| compound | symmetry | method | Curie point T$_{c}$ [K] | molecular-field ordering temperature [K] | Weiss temperature θ$_{W}$ [K] | spin-wave bandwidth [meV] | spin wave stiffness D [meV Å²] | exchange stiffness constant [pJ/m] |
|---|---|---|---|---|---|---|---|---|
| FeNb$_{2}$Si$_{2}$ | Immm, no. 71 | r²SCAN | 369 | 530 | 530 | 333 | 910 | 9.3 |